r2SCAN gives the Ca-Sn compound Ca$_{5}$Sn$_{3}$ (space group No. 193) an electronic density of states N(E$_{F}$) with SO coupling of 0.77 per eV per atom.

r2SCAN predicts that the Ag-Al-Sn compound Ag$_{3}$AlSn (space group No. 11) has a NN Ag–Al separation of 2.71 Å and a NN Ag–Sn separation of 2.84 Å.